DFT results

formula & space group & functional & formation energy [eV per atom] \\
\hline
Li2SnV2O6 & Pnma & r2SCAN+U & -2.3 \\
monoclinic Sn$_2$Sb$_2$O$_5$ & P2$_1$/c & r2SCAN+rVV10 & -1.5 \\
tetragonal cobalt palladium antimonide (CoPdSb) & P4/nmm & r²SCAN & -0.1 \\
monoclinic Hf$_2$TeO$_6$ & P2$_1$/c & r2SCAN+rVV10 & -2.9 \\